Mg3Cd3Se5Te in P3m1, substitutional P impurity at the Se site (site 5 of 5), 1 in 20 / r²SCANh (remark: doubtful) / total magnetization of the cell 1 Bohr magnetons
In2CrMnO6 in P1, substitutional S impurity at the O site (site 4 of 6), 1 in 18 / MS-PBEl / total magnetization of the cell 21 Bohr magnetons / largest atomic spin magnetic moment 3.751 Bohr magnetons
zincblende mercury(II) selenide, substitutional Ti impurity at the Hg site, 1 in 16 / DFT (r2SCAN) (remark: doubtful: the moment doesn't fit the electron count, so bands are partly filled on this k-mesh) / total magnetization of the cell 1.048 Bohr magnetons / largest atomic spin magnetic moment 0.937 Bohr magnetons
BaSi7P10 in P1, substitutional Ge impurity at the P site (site 3 of 10), 1 in 20 / DFT (PBEsol) (remark: doubtful: the moment doesn't fit the electron count, so bands are partly filled on this k-mesh) / total magnetization of the cell 0.665 Bohr magnetons / largest atomic spin magnetic moment 0.134 Bohr magnetons
ordered Ge0.875Si0.125 in Pm, neutral Ge-site vacancy (site 2 of 7), 32-atom cell / DFT-LDA (remark: doubtful) / total magnetization of the cell 0.486 Bohr magnetons / largest atomic spin magnetic moment 0.195 Bohr magnetons
In4GaAl2N7 in Cm, neutral In-site vacancy (site 4 of 4), 28-atom cell / DFT (r2SCAN) / total magnetization of the cell 3 Bohr magnetons / largest atomic spin magnetic moment 0.677 Bohr magnetons
Ga4B2As5Sb in P3m1, neutral B-site vacancy (site 1 of 2), 36-atom cell / HSE12s (remark: doubtful) / total magnetization of the cell 0.500 Bohr magnetons / largest atomic spin magnetic moment 0.081 Bohr magnetons
Pb2Bi2S3Po2 in P-3m1, neutral H interstitial, 36-atom cell / vdW-DF-C09 (remark: doubtful: the moment doesn't fit the electron count, so bands are partly filled on this k-mesh) / total magnetization of the cell 0.794 Bohr magnetons / largest atomic spin magnetic moment 0.419 Bohr magnetons
Ga2Al5P4As3 in R3m, neutral Al vacancy (site 1 of 5), 42-atom cell / r²SCAN+rVV10 (remark: doubtful: the moment doesn't fit the electron count, so bands are partly filled on this k-mesh) / total magnetization of the cell 2.78 Bohr magnetons / largest atomic spin magnetic moment 0.403 Bohr magnetons
GaAl5PAs5 in Pmm2, neutral Al-on-As antisite (site 5 of 5), 24-atom cell / r²SCAN+D4 (remark: doubtful: the moment doesn't fit the electron count, so bands are partly filled on this k-mesh) / total magnetization of the cell 1 Bohr magnetons / largest atomic spin magnetic moment 0.196 Bohr magnetons
15R-ZnS in R3m, C substituting for S (site 4 of 5), 20% C / DFT (r2SCAN) (remark: doubtful: the moment doesn't fit the electron count, so bands are partly filled on this k-mesh) / total magnetization of the cell 1.791 Bohr magnetons / largest atomic spin magnetic moment 0.901 Bohr magnetons
Cs4In2SeCl9 in I4/mmm, middle pair / TASK / total magnetization of the cell 2 Bohr magnetons / largest atomic spin magnetic moment 0.530 Bohr magnetons